Calculated properties

PBEsol on HSE06 geometries gives a complex of a La dopant on a Hf site and a W dopant on a Hf site (LaHf–WHf) in m-hafnium(IV) oxide (charge -2, spin 3/2, about C1 symmetry, nucleus: Hf with 7 O at 2.03 to 2.27 Å, 3.35 Å from the atom with the most spin) a net spin on the atom (in its Voronoi cell) of 0.021 electrons.
r²SCAN predicts that an O atom (bonded to 4 In; 3.19 Å from the defect) at an O vacancy (charge +2; the missing O was bonded to 2 In and 1 Ga; nearest metals Ga at 2.0 Å, In at 2.3 Å, In at 2.5 Å, Ga at 2.7 Å and In at 3.0 Å) in amorphous ternary oxide containing indium and gallium in a mole ratio of 2 to 1 (remark: not checked against measurements; a learned potential made the glass; without the cell's charged background, about 0.2 eV higher per unit of positive charge; with the core hole its sign may differ) has an initial-state O 1s binding-energy shift (relative to its element's mean in the defect-free film) of 0.12 eV and an initial-state O 1s binding-energy shift (relative to the same atom without the defect) of -0.07 eV.